According to transition-state theory on r2SCAN+rVV10, the reaction [C4H12NSi]* + Mo(PhEt)2 → [C4H12NSi]Mo(PhEt)* + PhEt (Mo(PhEt)2 = bis(ethylbenzene)molybdenum) at a full inhibitor layer of bis(dimethylamino)dimethylsilane (bound by SiMe2(NMe2)2 + H* → SiC4H12N* + C2H7N; 2.1 per nm²) on amorphous SiO2 with 4.1 OH per 100 Å² of surface (1.45 nm² cell, gas at 10 Pa) (remark: not checked against measurements; from a constrained structure, not a true saddle; one patch of a glass that a learned potential made; the slab has a lower form; with estimated vibrations) has an Arrhenius activation energy of the reaction from the adsorbed state at 250 °C of 1.95 eV, a log₁₀ of the Arrhenius prefactor for the surface reaction starting from the adsorbed state, in s⁻¹, at 250 °C of 12.7, a base-10 logarithm of the unimolecular rate constant from the adsorbed state in s⁻¹ at 250 °C of -6.1 and a log10 of the reaction probability per surface collision at 250 °C of -19.2.